{"formula": "C on Hf's site near the interface of monoclinic HfO2(001) on amorphous SiO2", "case": "0.4 Å into the monoclinic HfO2 from interface 2, at a site bonded to 7 O", "xc": "HSE06", "remark": "one site in one model; a metastable level; includes a wider rearrangement of the stack; this method missed its lab check", "ε(0/-1) − E_VBM, a-SiO2 [eV]": 6.09, "trap depth below the conduction band of amorphous SiO2, 0/-1 transition [eV]": 1.38}
{"formula": "Si on C's site near the interface of SiO2 on 4H-SiC(11-20)", "case": "2.0 Å into the 4H-SiC from interface 1, at a site bonded to 4 Si", "xc": "HSE06", "remark": "one site in one model; includes a wider rearrangement of the stack; this method missed its lab check", "ε(+1/0) − E_VBM, a-SiO2 [eV]": 3.13, "trap depth below the conduction band of amorphous SiO2, +1/0 transition [eV]": 4.34}
{"formula": "oxygen interstitial close to the amorphous Al2O3/amorphous SiO2 interface", "case": "5.5 Å into the amorphous SiO2 from interface 1, bonded to 2 Si at charge +1, bonded to 2 Si at charge -2", "xc": "HSE06", "remark": "one site in one model; a metastable level; includes a wider rearrangement of the stack; the defect moves or rebonds away from this site; not converged with the cell's size; its depth differs with its charge; this method missed its lab check", "ε(-1/-2) − E_VBM, a-SiO2 [eV]": 1.41, "trap depth below the conduction band of amorphous SiO2, -1/-2 transition [eV]": 6.06}
{"formula": "vacancy on an O site near the interface of nitrided SiO2 with Si(001)", "case": "4.0 Å into the amorphous SiO2 from interface 1, at a site bonded to 2 Si", "xc": "HSE06", "remark": "one site in one model; one charge is only metastable; this method missed its lab check", "ε(+1/0) − E_VBM, a-SiO2 [eV]": 2.10, "trap depth below the conduction band of amorphous SiO2, +1/0 transition [eV]": 5.37}
{"formula": "oxygen interstitial close to the amorphous SiO2/amorphous InGaZnO4 interface", "case": "4.7 Å into the amorphous InGaZnO4 from interface 1, bonded to 1 In + 1 O + 1 Zn at charge +2, bonded to 1 Ga + 1 In + 1 Zn at charge -2", "xc": "HSE06", "remark": "one site in one model; not converged with the cell's size; its depth differs with its charge; this method missed its lab check", "ε(+1/0) − E_VBM, a-SiO2 [eV]": 1.64, "trap depth below the conduction band of amorphous SiO2, +1/0 transition [eV]": 5.83}
{"formula": "interstitial-type N defect near the boundary of a SiO2 layer on Si3N4", "case": "3.1 Å into the amorphous Si3N4 from interface 1, bonded to 1 N + 2 Si at charge +1, bonded to 3 Si at charge -3", "xc": "HSE06", "remark": "one site in one model; this method missed its lab check", "ε(-1/-3) − E_VBM, a-SiO2 [eV]": 5.65, "trap depth below the conduction band of amorphous SiO2, -1/-3 transition [eV]": 1.82}